First-principles data

La3CBr5 (space group C2/c) by r2SCAN+rVV10 -> magnetic moment 0.00 μB/atom
NiPd$_{2}$S$_{6}$ (space group No. 14) by r2SCAN+rVV10 -> magnetic moment 0.00 μB/atom
AuCdSn (space group No. 164) by r2SCAN meta-GGA -> magnetic moment 0.00 μB/atom
YbAgBi (space group No. 186) by r2SCAN+rVV10 -> magnetic moment 0.00 μB/atom
LiMn$_{2}$NSe (space group No. 123) by r2SCAN meta-GGA -> magnetic moment 0.00 μB/atom
LiGaO2 (space group Cmc21) by r2SCAN+U -> magnetic moment 0.00 μB/atom
ZnBe$_{3}$ReN$_{5}$ (space group No. 4) by r2SCAN+rVV10 -> magnetic moment 0.00 μB/atom
AcSn$_{2}$Br$_{7}$ (space group No. 15) by r2SCAN+rVV10 -> magnetic moment 0.00 μB/atom
Cs$_{2}$PoF$_{6}$ (space group No. 225) by r2SCAN meta-GGA -> magnetic moment 0.00 μB/atom
RbRuIF$_{5}$ (space group No. 11) by r2SCAN+rVV10 -> magnetic moment 0.00 μB/atom
Ta2NiC (space group P63/mmc) by r2SCAN meta-GGA -> magnetic moment 0.00 μB/atom
RbBSe$_{3}$ (space group No. 9) by DFT (PBE) -> magnetic moment 0.00 μB/atom